DFT results

At the TASK level, CoPt4Zn intermetallic (space group P4/mmm) shows a N(E) within ~0.2 eV of EF of 0.562 states/eV per atom, a spin polarization near the Fermi level of -44.11 % and a largest single-site spin moment (m_max) of 2.295 μB.
According to DFT (LDA), ZrCuGa (space group P-6m2) has a N(E) within ~0.2 eV of EF of 0.350 states/eV per atom.
According to HISS, a (110)-oriented surface of Pt2Cu3 intermetallic (space group P42/m) (t_film = 8.2 Å) has a N(E) within ~0.2 eV of EF of 0.365 states/eV per atom.
At the DFT-PBEsol level, the (100) surface of UFe2CSi (space group Cmcm) (5.5 Å film) (remark: doubtful) shows a N(E) within ~0.2 eV of EF of 1.607 states/eV per atom, a spin polarization near the Fermi level of 21.37 % and a largest single-site spin moment (m_max) of 1.652 μB.
At the DFT-HSE06 level, zirconium niobium tungsten nitride (ZrNbW2N4) (space group P-6m2) shows a N(E) within ~0.2 eV of EF of 0.155 states/eV per atom.
At the DFT-HSE06 level, the (10-10) surface of V6Au (space group R-3) (9.7 Å film) shows a N(E) within ~0.2 eV of EF of 0.701 states/eV per atom.
According to r²SCAN+SOC, ZrRhAu intermetallic (space group I4mm) has a N(E) within ~0.2 eV of EF of 0.576 states/eV per atom and a mean Fermi speed of 3.033 10⁵ m/s.
At the optB88-vdW level, scandium copper sulfide (Sc2CuS) (space group Cmcm) shows a N(E) within ~0.2 eV of EF of 0.557 states/eV per atom.
At the DFT-PBEsol level, the (11-20) surface of NiAgCu3 (space group R3m) (5.2 Å film) shows a N(E) within ~0.2 eV of EF of 0.742 states/eV per atom, a spin polarization near the Fermi level of -38.61 % and a largest single-site spin moment (m_max) of 0.500 μB.
At the DFT-r2SCAN level, a (101)-oriented surface of Ta5Mo4Pt intermetallic (space group P4/mmm) (t_film = 9.5 Å) shows a N(E) within ~0.2 eV of EF of 0.796 states/eV per atom.
According to vdW-DF3-opt1, vanadium nitride (V4N3) (space group I4/mmm) has a N(E) within ~0.2 eV of EF of 0.619 states/eV per atom.
At the MGGAC level, a thin (101)-oriented layer of Mg5Y intermetallic (film thickness ca. 13 Å, Miller indices {301} in the underlying tetragonal lattice, Cd substitution at the outermost Mg positions) shows a N(E) within ~0.2 eV of EF of 0.612 states/eV per atom.